DFT results

DFT (PBEsol) predicts that a (110)-oriented surface of Cs2TaBr6 in Fm-3m (3.8 Å film) has an electronic density of states near the Fermi level (within about 0.2 eV) of 1.561 states/eV per atom.
r2SCAN meta-GGA gives a (10-10)-oriented surface of EuHgPb in P6_3mc (8.6 Å film) (remark: doubtful: the average over energy may be far from the value at the Fermi level itself, and can even change the other way) an electronic density of states near the Fermi level (within about 0.2 eV) of 1.005 states/eV per atom and a spin polarisation near the Fermi level of 70.32 %.
DFT (PBEsol) predicts that Al substituting for Sn (site 2 of 2) in Ag2Sn3Se8 in C2/m (1 in 6) has a substitutional energy of -0.74 eV.
DD-r²SCANH predicts that the Ga_{Al} defect in CdAlSbSe in R3m (25% Ga) (remark: doubtful: differences from other cells or methods may come from unequal k-meshes, smearings or other settings) has a theoretical largest energy gap near the Fermi level of 1.410 eV and a theoretical occupied-unoccupied gap of 1.410 eV.
DFT (PBEsol) gives AgInSe2 in R-3m an electronic density of states near the Fermi level (within about 0.4 eV) of 0.362 states/eV per atom.
PBEsol+SOC gives a (110)-oriented surface of MnNiSn in F-43m (4.1 Å film) an electronic density of states near the Fermi level (within about 0.2 eV) of 0.882 states/eV per atom, a largest atomic spin magnetic moment of 3.806 μ_B and a maximum magnitude of the site-projected orbital moment of 0.018 μ_B.
HSE06 hybrid DFT gives the (100) surface of Cs4RhO4 in I4/m (4.3 Å film) (remark: not the ground state) a surface energy per unit area of 0.28 J/m2.
r²SCAN+SOC predicts that the neutral V_{W} defect (site 1 of 3) in W7Mo5 in Cmmm (24-atom cell, Mo-rich) (remark: doubtful: it includes the strain energy of another functional's geometry) has a defect formation enthalpy ΔHf of 3.59 eV.
DFT (PBEsol) predicts that RhCu3Pd2 in P4/mmm has a largest atomic spin magnetic moment of 0.382 μ_B.
HISS predicts that LaSmN2 in P4/mmm has a net magnetic moment μ of 1.25 μB per atom.
HSE12 gives the Co_{Ti} defect in Ti2InN in P6_3/mmc (1 in 16) a net spin magnetic moment per cell of 3.786 μ_B and a largest atomic spin magnetic moment of 2.005 μ_B.
DFT (PBEsol) gives a neutral Hf vacancy in HfInSe2 in R3m (28-atom cell, from the pure elements) a defect formation enthalpy ΔHf of 2.92 eV.
HISS gives the (010) surface of Ga3NPSb in Cm (7.5 Å film) a theoretical smallest direct gap of 2.327 eV.
HSE06 hybrid DFT gives the La_{Sr} defect in SrPdIn4 in P2_1/m (1 in 4) an electronic density of states near the Fermi level (within about 0.4 eV) of 0.321 states/eV per atom.
PBEsol+DMFT predicts that a (101)-oriented surface of Co5BSi2 in I4/mcm (3.8 Å film) has a maximum PM-phase persistent d-shell moment of 0.688 μ_B, an instantaneous d-shell moment (maximum over sites) of 1.535 μ_B and a ratio of the quasiparticle effective mass to the band mass of 2.120.
r2SCAN meta-GGA gives Y6C2N in C2/m a formation energy from the elements of -0.74 eV/atom.